First-principles data

When interstitial Zn in amorphous W<sub>39</sub>Si<sub>23</sub>N<sub>38</sub> (geometry-optimized from the largest cavities, site average) is calculated with DFT (r2SCAN) (remark: this method missed its lab check; a learned potential made the glass; the glass settled further at some sites; single hops understate the barrier to diffusion), the energy barrier of the most facile single hop is 1.43 eV.
We ran DFT (r2SCAN) on interstitial Ta in amorphous Ir<sub>45</sub>Ta<sub>55</sub> (geometry-optimized from the largest cavities, site average) (remark: this method missed its lab check; a learned potential made the glass; other atoms move most in some hops; single hops understate the barrier to diffusion) and found that its energy barrier of the most facile single hop is 1.63 eV.
We ran RPBE on r2SCAN geometries on interstitial Ga in amorphous Ti<sub>42</sub>Si<sub>8</sub>N<sub>50</sub> (geometry-optimized from the largest cavities, site average) (remark: the same calculation in r2SCAN missed its lab check; a learned potential made the glass; the glass settled further at some sites; other atoms move most in some hops; single hops understate the barrier to diffusion) and found that its energy barrier of the most facile single hop is 1.91 eV and its solution energy at the transition state of the lowest-barrier hop (bulk Ga reference) is 2.54 eV.
We ran RPBE on r2SCAN geometries on an extra Re atom in amorphous Ta50C25N25 (relaxed from the largest voids, mean over sites) (remark: the same calculation in r2SCAN missed its lab check; a learned potential made the glass; a lower path may be missing; the glass settled further at some sites; single hops understate the barrier to diffusion) and found that its energy barrier of the most facile single hop is 2.01 eV and its solution energy at the transition state of the lowest-barrier hop (bulk Re reference) is 2.79 eV.